Computed values

tetragonal ZnSe (P4₂/mnm); B1WC; median photon energy of the optical transitions 6.249 eV
Mg2RhAu (P4/mmm), (110) surface, 13.7 Å film; HSE06 (remark: doubtful: it includes the strain energy of another functional's geometry); specific surface energy 1.26 J/m2
orthorhombic GaInNAs (Pmm2), V_N⁰ defect, supercell size: 32 atoms; HSE06; electronic DOS in a window of about ±0.4 eV centered on the Fermi energy 0.146 states/eV per atom
orthorhombic Hf₄SiC₂ (Cmcm); PBEsol; bulk modulus K 186 GPa
tetragonal NbCs₃O₈ (I4̄2m), Fᵢ⁰ defect, supercell size: 24 atoms; PBEsol; computed widest gap in the density of states around E_F 2.407 eV; computed HOMO-LUMO gap 0.420 eV
Au3Zn (P-6m2), Ag substituting for Zn, 1 in 9; HSE06 (remark: doubtful: it includes the strain energy of another functional's geometry); substitution energy 0.55 eV
orthorhombic Mg₂GeO₄(001) surface (Fddd), t_film = 13.5 Å; HISS; electron affinity χ 2.87 eV
tetragonal GaInHf₄ (P4/mcc), V_In⁰ defect, supercell size: 24 atoms; PBEsol; electronic DOS in a window of about ±0.4 eV centered on the Fermi energy 0.998 states/eV per atom